First-principles data

We ran SCAN on hexagonal close-packed palladium (under an applied pressure of 4.5 GPa) and found that its average DOS within approximately ±0.2 eV of the Fermi level is 2.148 states/eV per atom and its mean Fermi speed is 2.496 10⁵ m/s.